Simulation summary

| Crystal | System | observed | Functional | Result |
|---|---|---|---|---|
| rutile HfO2 | - | HfO2 (monoclinic, P21/c): band gap = 5.7 eV | GGA-PBEsol | calculated E_gap 3.82 eV |
| wurtzite GaN | biaxially strained by +3% in the (0001) plane, cell otherwise fixed | unstrained GaN (wurtzite, P63mc): band gap = 3.39 eV (298 K) | GLLB-SC | calculated minimum direct band gap 2.627 eV |